Simulation summary

r2SCAN molecular dynamics predicts that the recoil ejection of Al from the surface of initially bare NiAl(110), then modified (added Cl: 4.3 per nm²) (kick along the outward normal to the Al atom, which has 6 Al-Ni, 4 Al-Al and 1 Al-Cl bonds to the surface and lies 1.92 Å below the highest atom, 0.92 nm² cell at 0 K, one trajectory after a recoil of 9.264 eV) has a force on aluminum directed back towards the surface at 6.7 fs of 2.68 eV/Å, a force on aluminum directed back towards the surface at 13.94 fs of 4.76 eV/Å, a force on aluminum directed back towards the surface at 22.16 fs of 2.38 eV/Å, a force on aluminum directed back towards the surface at 30.9 fs of 1.17 eV/Å, a force on aluminum directed back towards the surface at 40.14 fs of 0.90 eV/Å and a force on aluminum directed back towards the surface at 51.67 fs of 0.89 eV/Å.